Compound; Symmetry; Method; Result
NiNbO4; P2/c; r2SCAN+U shifted to the HSE06 gap; "refractive index at 589 nm at 32° to the c axis 3.19; refractive index along the b axis at 589 nm 4.06; refractive index n at 36° from [100] (λ = 589 nm) 4.18"
La11Cu4Si6; C2/m; r²SCAN; "unscreened plasma frequency 0.98 eV; Fermi velocity v_F (rms) 1.44 ×10⁵ m/s; product of resistivity and mean free path 78.1 ×10⁻¹⁶ Ω m²; lowest Drude plasma frequency 0.74 eV; max. plasma freq. 1.25 eV; resistivity × MFP along the best axis 49.1 ×10⁻¹⁶ Ω m²"